First-principles data

At the DD-PBE0 on HSE06 geometries level, F on O's site next to Ge on La's site in hexagonal La2O3 (P-3m1) (charge +1, spin 1/2, on the O site with 6 La at a mean 2.73 Å, about Cs symmetry, nucleus: Ge with 4 O at 1.88 to 1.93 Å, part of the defect and with the most spin) (remark: this charge is never the stable one) shows a germanium-73 quadrupole coupling constant (QCC) of 24.8 MHz and a spin density integrated over the atom's Voronoi cell of 0.425 electrons.
According to transition-state theory on PBEsol with r2SCAN+rVV10's prefactor, a single Zn adatom on Al(100) (remark: the same calculation in r2SCAN+rVV10 missed its lab check on barriers) has a single-path hopping rate in the most favourable direction at 25 °C of 7.7 s⁻¹, a single-path hopping rate in the most favourable direction at 100 °C of 1900 s⁻¹, a single-path hopping rate in the most favourable direction at 250 °C of 1e+06 s⁻¹ and a single-path hopping rate in the most favourable direction at 400 °C of 3.5e+07 s⁻¹.
At the RPBE//r2SCAN+rVV10 level, the reaction Sr(OCH3)* + F* + CH3OH(g) → Sr(OCH3)2* + HF(g) at a top Sr atom (originally bonded to 7 F) on (111)-oriented SrF2 surface (1.29 nm² cell) (remark: not checked against measurements) shows a reaction energy of ligand uptake of 1.08 eV.
At the rev-vdW-DF2 level, N atom adsorbed on Ir(111) at a N precoverage of 3.9 nm⁻² (1.03 nm² cell) shows a minimum adsorbate–surface N–Ir distance of 1.96 Å.
At the r2SCAN meta-GGA level, MgAl2O4 (Fd-3m) (spinel structure, in tension along [111], other stresses relaxed) shows a length of the most stretched Mg–O bond at 12.5% tensile strain of 2.197 Å, a length of the most stretched Mg–O bond at 15% tensile strain of 2.323 Å, a length of the most stretched Mg–O bond at 17.5% tensile strain of 2.483 Å, a length of the most stretched Mg–O bond at 20% tensile strain of 2.685 Å, a length of the most stretched Mg–O bond at 22.5% tensile strain of 2.864 Å and a length of the most stretched Mg–O bond at 25% tensile strain of 3.059 Å.
According to RPBE on r2SCAN geometries, Cu migration by the vacancy mechanism in NbSi2 (P6222) (on Nb's site, paired with a vacancy of Nb) (remark: not checked against measurements) has an impurity–vacancy binding energy (positive if attractive) of 0.12 eV.
At the r2SCAN+rVV10 level, an SnS-type monolayer of PbSnTe2 (Sn and Te above, Pb and Te below) (second-lowest form kept from a search in a 2×2 cell, on the polar form's lattice, space group Cmm2) (remark: not checked against measurements; only roughly relaxed, and may have returned to the polar or another known form) shows a total-energy difference E − E(polar) of 6.00 meV per 4-atom cell, a size of the electrostatic potential jump across it of 0.35 V and a thickness between the outermost atomic planes of 3.15 Å.
According to r2SCAN+rVV10, the band of the antisymmetric C-H stretch of CH3 bonded to Ru and Si (2 modes per cell) at the reacting site after the step SiHMe3 → SiMe3* + H* on Ru(0001) (clean) (1.0 nm² cell) (remark: such values missed their lab check in r2SCAN+rVV10; the product may have lower forms) has an intensity-weighted mean harmonic frequency of 3101 1/cm, a Morse-corrected vibrational frequency of 2910 1/cm and a harmonic freq. (deuterated, H → D) of 2298 1/cm.
At the r2SCAN meta-GGA level, interstitial phosphorus in InP (charge +3, Td symmetry, local vibrational mode: the 2nd highest of 2 found about its light atoms, mostly of atoms other than the defect's P, in a phonon gap) (remark: its lab check passed, but had no case like this; further local modes may be missing; may depend on the cell's size and k-points) shows a harmonic vibrational wavenumber of 245 1/cm.
According to r2SCAN meta-GGA, heavily thallium-doped 3C-SiC (F-43m) with 1.56% carbon-site substitution (7.6×10²⁰ cm⁻³) (periodic array of neutral dopants, at the undoped r2SCAN lattice, no spin-orbit coupling) (remark: not checked against measurements; its carriers are neither clearly free nor bound) has a doping-induced energy shift of the lowest VBM sublevel, majority spin of -0.116 eV, a spectral weight of the lowest majority-spin VBM-derived level of 88 %, a change in energy with doping of the next-to-lowest level split from the top of the valence band, for majority spin of 1.597 eV and a host VBM character of the second-lowest VBM-derived majority-spin level of 8 %.
According to r2SCAN meta-GGA, polar orthorhombic (Pca21) ZrO2 with Mg on 3.12% of the cation sites, compensating vacancies on 1.56% of the O sites and uncompensated vacancies on 3.12% of the O sites (stress-free, one quasi-random Zr31MgO61 cell, uniform polarization reversal through the tetragonal structure) (remark: the same calculation in r2SCAN+rVV10 missed its lab check; real films switch at far lower fields) has an intrinsic coercive field from the maximum slope of the switching path, forward of 6.6 MV/cm and an intrinsic coercive field for backward switching, from the steepest slope of the energy path of 6.9 MV/cm.
According to HSE06-D3(BJ)//r2SCAN+rVV10, the etch step (*Ge)2GeI2 + I(g) → (*Ge)GeI3 + *Ge• (I• breaking the Ge-Ge back bond; once the site has reacted with 1 HI) on Ge(111), with one H on each top Ge atom (1.25 nm² cell) (remark: this method missed its lab check on barriers; its electronic state is in doubt; semilocal DFT tends to lower or remove radicals' barriers) has an activation energy from the adsorbed state of 0.54 eV and a reverse reaction barrier of 0.37 eV.
At the r2SCAN+rVV10 level, the removal of one surface atom as SiF3(g) on Si(111) with a full top-site H termination (one H per top Si atom) after adsorbing 5.2 HF per nm² (1.15 nm² cell) (remark: not checked against measurements; a rebuilt layer, which a real surface needn't reach; an upper bound) shows a ΔE_rem (minimum over sites found, any ligands supplied by the surface) of 2.98 eV.
According to r2SCAN meta-GGA, an In atom (neighbours O at 2.03, 2.14, 2.16, 2.16, 2.20 and 2.34 Å; nearest metal Ga at 2.99 Å; 3.33 Å from the defect) at interstitial H (charge +1; as a hydroxyl; nearest metals Ga at 2.6 Å, Ga at 2.6 Å, Ga at 2.7 Å, Ga at 3.1 Å and In at 3.3 Å) in amorphous In-Ga oxide (In:Ga = 1:2) (remark: such values missed their lab check, which had only other elements; a learned potential made the glass; includes a lasting rearrangement of the glass) has a ¹¹⁵In quadrupole coupling C_Q (eQV_zz/h) of 211 MHz and an EFG asymmetry parameter η of 0.78.
According to BEEF-vdW on rescaled rev-vdW-DF2 geometries, substitutional Sn on one Si site 5.3 Å below the Si-terminated ZrSi2(021) surface (axes c < a < b) (remark: the same calculation in rev-vdW-DF2 missed its lab check on pure metals; not fully relaxed) has a ΔE_sub for host + α-Sn(s) → Sn-substituted host + Si(s) of 0.78 eV.
According to r2SCAN with half a core hole, an O atom (neighbours Ga at 1.85 Å (which has 4 O), Ga at 1.89 Å (4 O), In at 2.09 Å (5 O)) in InGaZnO4 (amorphous, quench rate = 270 K/ps) (defect-free, quenched sample 6, 1 eV broadening, energy scale calibrated to ZnO's measured peak) (remark: such values missed their lab check; a learned potential made the glass) has an oxygen K-edge XAS onset (0.25 Mb cross-section threshold) of 532.43 eV, a centroid energy of the O K-edge absorption spectrum between 528 and 548 eV of 539.14 eV, a X-ray absorption peak energy Ep (O K edge, 1st of 4 peaks) of 535.1 eV, an absorption peak position E_peak at the O K edge (peak 2 of 4) of 537.9 eV, a photon energy at the 3rd of 4 O K-edge absorption maxima of 542.0 eV and an O K-edge XAS peak position (4th of 4 peaks) of 544.6 eV.
According to rev-vdW-DF2, subsurface interstitial O beneath the Mo/Si-terminated tetragonal MoSi2(110) surface (1.9 O atoms/nm², most stable site up to 2.15 Å deep) (remark: a host atom moved far off its site) has a height h of O above the top atoms of the bare surface of -0.21 Å, a d_min(O–Si) of 1.75 Å, a d_min(O–Mo) of 2.19 Å and a QTAIM charge of O of -1.31 e.
At the transition-state theory with Eckart tunneling on r2SCAN-D4//ωB97X-D3(BJ) level, the gas-phase ligand exchange GeH(CH3)3 + Al(CH3)3 → Ge(CH3)4 + AlH(CH3)2 (remark: not checked against measurements) shows a log10 k at 100 °C (high-pressure limit, k in cm³ molecule⁻¹ s⁻¹) of -27.8, a log10 k at 200 °C (high-pressure limit, k in cm³ molecule⁻¹ s⁻¹) of -25.1, a log10 k at 300 °C (high-pressure limit, k in cm³ molecule⁻¹ s⁻¹) of -23.3 and a log10 k at 400 °C (high-pressure limit, k in cm³ molecule⁻¹ s⁻¹) of -22.0.
According to r2SCAN meta-GGA, an O atom (neighbours Ga at 1.95 Å (which has 4 O), Zn at 2.09 Å (5 O), In at 2.20 Å (5 O), In at 2.23 Å (6 O); 2.53 Å from the defect) at an O vacancy holding one H (charge +1; as H on metal; the missing O was bonded to 1 In, 1 Ga and 1 Zn; nearest metals Ga at 1.8 Å, In at 2.1 Å, Zn at 2.3 Å, Ga at 3.1 Å and In at 3.7 Å) in In-Ga-Zn oxide (amorphous, 3:2:1 metal atomic ratio) (remark: not checked against measurements; a learned potential made the glass; without the cell's charged background, about 0.2 eV higher per unit of positive charge; with the core hole its sign may differ) has an initial-state O 1s binding energy relative to the average for oxygen in the defect-free film of 0.53 eV and a defect-induced initial-state shift in the O 1s binding energy of the same atom of 0.50 eV.
According to HSE06-D3(BJ)//r2SCAN+rVV10, the ligand transfer F* + SiCl3(CH3) → Cl* + SiFCl2(CH3), which hands Cl to a top Zr atom (originally bonded to 6 F) on β-phase ZrF4(-111) (1.80 nm² cell) (remark: r2SCAN+rVV10 missed its lab check on barriers) has an activation energy from the adsorbed state of 0.98 eV, a saddle-point energy relative to the separated reactants of 0.34 eV, a transition-state energy relative to the adsorbed products of 1.23 eV and a max_(i<j) (Ej − Ei) along the reaction path, including desorption of 0.98 eV.
According to DD-RSH-CAM, P on Al's site in Al4Sb3As (P-43m) (an ordered alloy) has a most positive stable charge state of 2 e and a lowest stable charge state q of 0.00 e.
At the TASK on r2SCAN geometries level, InGaZnO4 in the R3m structure with 11.1% V occupancy of the In positions (dopant density 1.4×10²¹ cm⁻³) (crystal with Ga and Zn in separate layers, periodic array of neutral dopants, at the undoped r2SCAN lattice, site symmetry m, no spin-orbit coupling) (remark: not checked against measurements; another form is close in energy, and other methods may prefer it; the relaxation didn't fully converge; one dopant per cell can't show mixed charge states) shows a number of free carriers per dopant atom in the host bands of 0.00.
At the rev-vdW-DF2 level, the dissociation of adsorbed Ni(CO)4 into adsorbed Ni(CO)3 and CO on Si-terminated NiSi2(111) with 5.2 preadsorbed H atoms per nm² (1.15 nm² cell) (remark: this method missed its lab check on clean surfaces' barriers; any barrier to entering the layer is left out) shows an energy of the activated complex relative to the reactant in the gas phase of 0.00 eV.
At the HSE06 hybrid DFT level, a copper atom occupying an yttrium lattice site in bixbyite Y2O3 (charge +2, spin 1, on the Y site with 6 O at a mean 2.28 Å, about C1 symmetry, nucleus: Cu with 4 O at 1.85 to 1.90 Å, part of the defect, 3.05 Å from the atom with the most spin) (remark: not checked against measurements; a lower, rearranged state exists) shows a copper-63 quadrupolar coupling constant of 96.6 MHz and an EFG asymmetry parameter η of 0.29.
At the HSE06 hybrid DFT level, the complex formed by a chlorine atom occupying an oxygen lattice site and a zinc atom occupying a gallium lattice site in β-Ga2O3 (charge +1, spin 1/2, on the Ga site with 4 O at a mean 1.84 Å and the O site with 3 Ga at a mean 1.91 Å, about C1 symmetry, nucleus: Zn with 3 O at 1.84 to 1.93 Å and 1 Cl at 2.31 Å, part of the defect, 1.93 Å from the atom with the most spin) (remark: the isotropic part lacks core polarization) shows an isotropic hyperfine coupling constant of ⁶⁷Zn of -12.6 MHz and an axial hyperfine parameter b(⁶⁷Zn) (where A∥ = a + 2b) of -0.77 MHz.
According to PBEsol ΔSCF on r2SCAN geometries, the complex formed by a carbon atom occupying a boron lattice site and a hydrogen interstitial defect in BN (#216) (charge -2, atom: C with 1 H at 1.03 Å, 2 N at 1.47 Å and 1 B at 1.59 Å, part of the defect) (remark: such values missed their lab check) has a C 1s core-level binding energy shift relative to substitutional C on the N site in charge state -1 of 2.04 eV.
At the r2SCAN+rVV10 level, the reaction OMe* → H2C=O* + H* (ligand's decomposition on a metal; following MeOH → OMe* + H) on bare Rh(111) (0.99 nm² cell) (remark: r2SCAN+rVV10's magnetism here may be an artefact) shows a forward reaction barrier, Ea,fwd of 0.58 eV and an Ea,rev of 0.72 eV.
According to PBEsol ΔSCF on r2SCAN+rVV10 geometries, a surface N atom (bonded to N and 2 Si; 0.1 Å below the adsorbate-free surface's top heavy atom; one of 2 alike) beside intact adsorbed O3 on bare β-Si3N4 (10-10) surface (coverage 0.76 per nm²) (remark: its lab check passed, but had no case like this; a bond of the surface opens; less sure, as electrons probably drifted into a level that the hole pulls down) has a N 1s binding energy (referenced to the vacuum level of the adsorbate-free surface, calibrated to one measured line) of 404.17 eV and a ΔBE(N 1s) vs. the substrate peak of 0.51 eV.
According to harmonic transition-state theory on rev-vdW-DF2, the reaction Si2Cl6* → 2 SiCl3* on Ni-terminated δ-Ni2Si(100) (axes b < a < c) precovered with 1.9 PF3 per nm² (1.05 nm² cell) (remark: this method missed its lab check on clean surfaces' barriers; close to its periodic image, so may depend on the cell's size; any barrier to entering the layer is left out; only an estimate, as no saddle converged) has a log10 of the reactive sticking probability at 300 °C, assuming no blocking by the layer of -0.8.
According to LAK on r2SCAN geometries, a Ga atom (bonded to 4 O; to 5 O without the defect; 2.36 Å from the defect) at an O vacancy (charge +2; the missing O was bonded to 3 Ga and 1 Zn; nearest metals Ga at 2.4 Å, Ga at 2.4 Å, Ga at 2.5 Å, Zn at 2.7 Å and Zn at 3.0 Å) in amorphous ternary oxide containing gallium and zinc in a mole ratio of 2 to 1 (remark: such values missed their lab check; a learned potential made the glass; includes a lasting rearrangement of the glass) has a ⁷¹Ga NMR quadrupolar coupling parameter C_Q of -17.3 MHz.
At the r2SCAN molecular dynamics level, the recoil ejection of HfF from the surface of (-111) surface of monoclinic HfO2, originally clean, then F-substituted (O replaced by 2 F, 3.1 per nm²) (kick along the outward normal to the group HfF as a whole with ligands that it shared with its neighbours, which has 4 Hf-O, 2 Hf-F and 1 F-Hf bonds to the surface and whose Hf lies 1.78 Å below the highest atom, 1.31 nm² cell at 0 K) (remark: not checked against measurements; may be off, as the trajectory didn't conserve energy well; it passes close to another atom; the threshold for a recoil of one of its atoms alone could be quite different) shows a threshold recoil energy for ejection of Hf as HfF2O of 16.1 eV.
At the r2SCAN+rVV10 level, the reaction Ge-O + HBr → Ge-Br + H-O of one molecule with one Ge-O bond in amorphous GeO2 network (at one 1.75 Å bond picked as typical, with the attacked Ge bonded to 4 O, and the leaving O to 2 Ge at an angle of 135° to the bond, in the product) (remark: a learned potential made the glass; the attacked bond doesn't fully break) shows a Bader atomic charge Q of the attacked germanium centre of 2.34 e, a q_Bader(leaving O) of -1.26 e, a partial charge (Bader) on the molecule's Br of -0.41 e and a Bader charge on the transferred H atom of 0.65 e.